Calculated properties

α-cristobalite SiO2(101) with 4.9 single silanols per nm², band of the rock of CH2 bonded to C and N (mixed with the rock of CH3 bonded to C; 2 modes per cell) at the reacting site after the step O-H* + SiMe3(NEt2) → O-SiMe2(NEt2)* + CH4, 1.6 nm² cell | GGA-PBEsol (remark: not checked against measurements; the product may have lower forms) | infrared band strength per cell for out-of-plane polarisation: 1.7 km/mol